Simulation summary

Pollmann-Büttner model on r²SCAN+rVV10, with the ions' screening gives delafossite copper scandium oxide (R3̄m) a phonon-screened direct-exciton binding energy E_b of 0.0930 eV and a direct-exciton radius r_exc including lattice polarization of 6.7 Å.